GGA-PBEsol run on MgCuSb in P6_3mc (remark: without LO-TO splitting) finished: top optical phonon = 240 cm-1
SevenNet-0 (machine-learned potential) run on Ru2CoNi2Al3 in R3m (remark: without LO-TO splitting) finished: top optical phonon = 311 cm-1
PET-OMat-S (machine-learned potential) run on Sc2GaTe in Cmcm (remark: without LO-TO splitting) finished: top optical phonon = 219 cm-1
PET-MAD-S 1.6 (machine-learned potential) run on LaIrGe in P2_13 (remark: without LO-TO splitting) finished: top optical phonon = 252 cm-1
GGA-PBEsol run on Ba3Au4Cu2 in C2/m (remark: without LO-TO splitting) finished: top optical phonon = 166 cm-1
GGA-PBEsol run on ordered Cd0.5Hg0.5S0.5Se0.5 in Pmn2_1 (remark: without LO-TO splitting) finished: top optical phonon = 278 cm-1
GGA-PBEsol run on Ti5V7 in P-3m1 (remark: without LO-TO splitting) finished: top optical phonon = 307 cm-1
EAM (force field) run on Ta4Mo in I4/m (remark: without LO-TO splitting) finished: top optical phonon = 187 cm-1
PET-OMat-S (machine-learned potential) run on Sc2Co2Zn in Immm (remark: without LO-TO splitting) finished: top optical phonon = 267 cm-1
PET-OMAD-S (machine-learned potential) run on ordered PbS0.25Se0.75 in P2_1/m (remark: without LO-TO splitting) finished: top optical phonon = 171 cm-1
GGA-PBEsol run on SrLaAg2Ge2 in P-3m1 (remark: without LO-TO splitting) finished: top optical phonon = 184 cm-1
PET-MAD-S 1.6 (machine-learned potential) run on TiV3C2P2 in P3m1 (remark: without LO-TO splitting) finished: top optical phonon = 620 cm-1
PET-OMat-S (machine-learned potential) run on Cs2TeCl4I2 in I4/mmm (remark: without LO-TO splitting) finished: top optical phonon = 251 cm-1
rVV10 run on FeNb2S6 in C2/m (remark: without LO-TO splitting) finished: top optical phonon = 392 cm-1
GGA-PBEsol run on CsRbAuP in Ama2 (remark: without LO-TO splitting) finished: top optical phonon = 305 cm-1
SevenNet-l3i5 (machine-learned potential) run on MgBeZn2O4 in I-42m (remark: without LO-TO splitting) finished: top optical phonon = 637 cm-1